Formula	Symmetry	System	Functional	Remark	Result
rutile VO2	P42/mnm	-	SCAN	-	average DOS within approximately ±0.2 eV of the Fermi level 0.456 states/eV per atom; spin polarisation in the vicinity of the Fermi level 100 %; largest atomic spin magnetic moment 1.125 μ_B
diplatinum silicide	P6$_{3}$/mmc	at a pressure of 12 GPa	PBE	-	average DOS within approximately ±0.2 eV of the Fermi level 0.477 states/eV per atom
PdPtGeSi	Pm	+1.5% biaxial strain in (001), no Poisson relaxation	PBE	-	average DOS within approximately ±0.2 eV of the Fermi level 0.268 states/eV per atom; energy relative to the unstrained structure 6.799 meV atom⁻¹; average in-plane stress (tensile positive) 4.323 GPa
BaSiO$_{2}$S	P4/mmm	-	PBE	doubtful	average DOS within approximately ±0.2 eV of the Fermi level 0.132 states/eV per atom
nickel monotelluride	R3m	-	PBEsol	-	average DOS within approximately ±0.2 eV of the Fermi level 0.545 states/eV per atom
TiCu	R$\bar{3}$m	with the lattice vectors of TiAl	PBE	-	average DOS within approximately ±0.2 eV of the Fermi level 1.555 states/eV per atom
Hf$_{3}$Zr$_{3}$O$_{2}$	C2	-	r²SCAN	-	average DOS within approximately ±0.2 eV of the Fermi level 0.572 states/eV per atom
Zr$_{2}$NbV$_{2}$Re	C2/m	-	MS2	-	average DOS within approximately ±0.2 eV of the Fermi level 1.062 states/eV per atom
TiSeS	P-3m1	+1.6% uniaxial strain along [11-20], other dimensions held	LDA	-	average DOS within approximately ±0.2 eV of the Fermi level 0.264 states/eV per atom
In2AlAsSb2	P3m1	on the lattice of Ga2AlAsSb2	PBEsol	-	average DOS within approximately ±0.2 eV of the Fermi level 0.050 states/eV per atom
TeSe	F$\bar{4}$3m	-	revTPSS	-	average DOS within approximately ±0.2 eV of the Fermi level 0.969 states/eV per atom; average band velocity magnitude at E$_{F}$ 4.790 10⁵ m/s
Pb$_{2}$GeSi	C2/m	with the lattice vectors of Sn$_{2}$GeSi	PBE	-	average DOS within approximately ±0.2 eV of the Fermi level 0.186 states/eV per atom
Heusler LiAg2Sn	Fm-3m	-	PBE	-	average DOS within approximately ±0.2 eV of the Fermi level 0.240 states/eV per atom; average band velocity magnitude at E$_{F}$ 11.57 10⁵ m/s
Li2PbSi	P63/mmc	at 0.5 GPa	PBEsol	doubtful	average DOS within approximately ±0.2 eV of the Fermi level 0.356 states/eV per atom
CsCl-type MgSc	-	-	r²SCAN+rVV10	-	average DOS within approximately ±0.2 eV of the Fermi level 1.055 states/eV per atom; average band velocity magnitude at E$_{F}$ 3.639 10⁵ m/s
elemental tantalum	Im$\bar{3}$m	-	MS2	-	average DOS within approximately ±0.2 eV of the Fermi level 1.294 states/eV per atom; average band velocity magnitude at E$_{F}$ 6.188 10⁵ m/s
Mn6SnGeC2	P4/mmm	-	PBE	doubtful: the average over energy may be far from the value at the Fermi level itself, and can even change the other way	average DOS within approximately ±0.2 eV of the Fermi level 0.777 states/eV per atom; spin polarisation in the vicinity of the Fermi level -38.62 %
Ga$_{2}$CGe	P6$_{3}$/mmc	-	PBE	-	average DOS within approximately ±0.2 eV of the Fermi level 0.222 states/eV per atom
CoPdB	Fmmm	-	PBE	-	average DOS within approximately ±0.2 eV of the Fermi level 0.848 states/eV per atom; spin polarisation in the vicinity of the Fermi level -45.83 %; largest atomic spin magnetic moment 0.974 μ_B
MnP-type nickel monosilicide	Pnma	+1.6% biaxial strain in (001), no Poisson relaxation	PBE	doubtful: the k-mesh, or the interpolation on it, may be too coarse	average DOS within approximately ±0.2 eV of the Fermi level 0.269 states/eV per atom
VMoC$_{2}$	P4/mmm	-	PBE	-	average DOS within approximately ±0.2 eV of the Fermi level 0.569 states/eV per atom; average band velocity magnitude at E$_{F}$ 5.359 10⁵ m/s; isotropic shear modulus μ (Hill approximation) 194.3 GPa; Hill Young's modulus E$_{H}$ 484.4 GPa; C11 570.5 GPa; C12 232.3 GPa
Ba$_{2}$TaOsO$_{6}$	P4/mmm	-	PBEsol	-	average DOS within approximately ±0.2 eV of the Fermi level 0.378 states/eV per atom; spin polarisation in the vicinity of the Fermi level -2.13 %
RbLaBi	I4/mmm	with the lattice vectors of KLaBi	PBE	-	average DOS within approximately ±0.2 eV of the Fermi level 0.621 states/eV per atom
CoNi$_{2}$TeO$_{6}$	R3	under +4.5% shear between [11$\bar{2}$0] and [0001]	PBEsol	doubtful	average DOS within approximately ±0.2 eV of the Fermi level 0.574 states/eV per atom; spin polarisation in the vicinity of the Fermi level -97.76 %